According to RPBE, Al (space group Fm3̄m, cubic) (under uniaxial strain perpendicular to (110), in-plane lattice parameters fixed) has a true tensile stress (at 1.2% tensile strain) of 1.29 GPa, a true tensile stress (at 3% tensile strain) of 2.94 GPa, a true tensile stress (at 6% tensile strain) of 5.09 GPa, a true tensile stress (at 9% tensile strain) of 6.57 GPa, a true tensile stress (at 12% tensile strain) of 7.63 GPa and a true tensile stress (at 15% tensile strain) of 8.37 GPa.